compound; symmetry; functional; bulk modulus K [GPa]
Y4NS3; Cmmm; HSE06; 107